First-principles data

Calculations on an intermediate species in the vapor-phase ligand exchange of Rh(CH<sub>3</sub>)F<sub>5</sub> with Al(CH<sub>3</sub>)<sub>3</sub> producing Rh(CH<sub>3</sub>)<sub>2</sub>F<sub>4</sub> and Al(CH<sub>3</sub>)<sub>2</sub>F (quartet, whose only reacting bonds are the old Al-C and the new Al-F, off the path) with ωB97X-D3(BJ) yield a distance between the Rh and F atoms whose bond is broken in the reaction of 2.92 Å, a Mayer bond order (MBO) of the Rh–F bond cleaved during the reaction of 0.04, a distance between the Al and C atoms whose bond is broken in the reaction of 1.95 Å, a Mayer bond order (MBO) of the Al–C bond cleaved during the reaction of 1.13, a Rh–C separation for the bond created by the reaction of 5.06 Å and a Rh-C Mayer bond order (bond formed by the reaction) of 0.00.